First-principles data

When Cs3Au2Br (P4/mmm) is calculated with HSE (remark: doubtful: it includes the strain energy of another functional's geometry), the ΔHf is -0.82 eV/atom.

When Ca2ZnWO6 (I4/m) is calculated with HSE, the ΔHf is -2.47 eV/atom.

We ran RPA@r²SCAN on GaH6Y (R-3m) and found that its ΔHf is 0.02 eV/atom.

When W3Mo (Pm-3n) is calculated with revTPSS, the ΔHf is 0.12 eV/atom.

When Al2RhRu2Ti (Cmmm) is calculated with vdW-DF3-opt2, the ΔHf is -0.85 eV/atom.

We ran MACE-MPA-0 (machine-learned potential) on LuO4Sb (P21/c) and found that its ΔHf is -2.59 eV/atom.

We ran GGA-PBEsol on AlBGa3Sb5 (Imm2) and found that its ΔHf is 0.08 eV/atom.

When Sb3P (P-1) is calculated with r²SCAN-L (remark: doubtful: it includes the strain energy of another functional's geometry), the ΔHf is 0.08 eV/atom.

We ran r²SCAN+rVV10 on Cr2O6Sr3 (I4/mmm) and found that its ΔHf is -2.82 eV/atom.

We ran SCAN on Ni2PtCo (P4/mmm) (remark: doubtful: it includes the strain energy of another functional's geometry) and found that its ΔHf is -0.16 eV/atom.

When KS2Y (P-3m1) is calculated with SCAN, the ΔHf is -2.19 eV/atom.

When Br6RuZr (P31m) is calculated with DFT-LDA, the ΔHf is -1.29 eV/atom.

We ran MACE-MPA-0 (machine-learned potential) on S5SeTeZn7 (R3m) and found that its ΔHf is -0.43 eV/atom.

When ScZn3GaSe6 (R3m) is calculated with MACE-MPA-0 (machine-learned potential), the ΔHf is -0.86 eV/atom.

When LiO (P42/mmc) is calculated with SCAN+rVV10, the ΔHf is -1.30 eV/atom. In the lab, Li2O2 (P63/mmc) shows a formation enthalpy of -634.3 kJ/mol (298.15 K).

When AgPdSn4 (P4/mmm) is calculated with GGA-PBEsol, the ΔHf is -0.21 eV/atom.